{"formula": "Mn2FeSn3", "sg": "Cmmm", "xc": "DFT-r2SCAN", "net moment [μB per atom]": 0.0}
{"formula": "K2Hg2NiBr8", "sg": "C2/m", "xc": "r2SCAN+U+rVV10", "net moment [μB per atom]": 0.0}
{"formula": "Sc₂N", "sg": "R3̄m", "xc": "DFT-r2SCAN", "net moment [μB per atom]": 0.0}
{"formula": "FeMo₂O₁₀", "sg": "P1̄", "xc": "r2SCAN+rVV10", "net moment [μB per atom]": 0.0}
{"formula": "UBaS₃", "sg": "Pnma", "xc": "r2SCAN+rVV10", "net moment [μB per atom]": 0.4}
{"formula": "CuBa₄", "sg": "Pm3̄m", "xc": "DFT-r2SCAN", "net moment [μB per atom]": 0.0}
{"formula": "Ca4C3S", "sg": "R3m", "xc": "r2SCAN+rVV10", "net moment [μB per atom]": 0.0}
{"formula": "Y2Ga3", "sg": "Cmcm", "xc": "DFT-r2SCAN", "net moment [μB per atom]": 0.0}
{"formula": "ZrCl3", "sg": "P63/mcm", "xc": "RPBE", "net moment [μB per atom]": 0.0}
{"formula": "AgMgCa₆", "sg": "I4/mmm", "xc": "DFT-r2SCAN", "net moment [μB per atom]": 0.0}
{"formula": "Tc₂PdTlO₈", "sg": "P1̄", "xc": "DFT-r2SCAN", "net moment [μB per atom]": 0.0}
{"formula": "Rh₃LaBa₇", "sg": "R3m", "xc": "r2SCAN+rVV10", "net moment [μB per atom]": 0.0}